2H-WTe$_{2}$ was studied in WC, where its calculated smallest direct gap equals 0.976 eV.

In the lab, bulk Li3N (P6/mmm) shows a band gap of 2.2 eV (300 K). Within HSE06@PBE, the (10-10) surface of Li3N (P6/mmm) (18.8 Å film) (remark: doubtful: the cell may not be fully relaxed) is found to have a calculated band gap of 1.86 eV.

A free-standing 2D crystal of Al$_{2}$TeSe was studied in PBEsol, where its mean in-plane Young's modulus of the sheet equals 62.48 N/m.

Within PBE+D3(BJ), the (110) surface of half-Heusler MgCuBi (F-43m) (6.7 Å film) is found to have a density of states within about 0.2 eV of the Fermi level of 0.335 states/eV per atom.

Within HSEsol, hexagonal WSTe (P6$_{3}$mc, no. 186) is found to have a calculated smallest direct gap of 2.004 eV.

Within r²SCAN, neutral O in an interstitial position in L12 HfIr$_{3}$ (Hf-rich limit, 32-atom supercell) is found to have a defect formation energy of 0.44 eV.

monoclinic HfSnSe$_{4}$ (P2/m, no. 10) was studied in PET-OMat-S (machine-learned potential) (remark: doubtful: it includes the strain energy of another functional's geometry), where its energy of formation equals -0.78 eV per atom.

Within PBEsol, monoclinic Sn$_{2}$PbSi (P2$_{1}$/m, no. 11) is found to have a density of states within about 0.4 eV of the Fermi level of 0.159 states/eV per atom.

monoclinic Bi$_{4}$S$_{3}$Se$_{3}$ (Pm, no. 6) was studied in HSE06@PBE, where its calculated widest gap near the Fermi level equals 1.596 eV and its calculated gap between filled and empty levels equals 1.596 eV.

A neutral vacant O site (site 3 of 4) in trigonal Mg$_{4}$GeSiO$_{8}$ (P3m1, no. 156) (28-site supercell) was studied in HSE06@PBE, where its calculated widest gap near the Fermi level equals 4.601 eV and its calculated gap between filled and empty levels equals 4.601 eV.

tetragonal LiInO$_{2}$ (110) (slab thickness = 7.7 Å) was studied in TPSS, where its ionization potential equals 5.15 eV.

An As-on-S substitution (site 2 of 3) in rhombohedral Sn$_{4}$S$_{7}$Se (R3m, no. 160) (doped with 14.3% arsenic) was studied in HSE06 (remark: doubtful: the step to a band edge, which was taken from another method's bands, may not hold here), where its calculated gap between filled and empty levels equals 0.000 eV.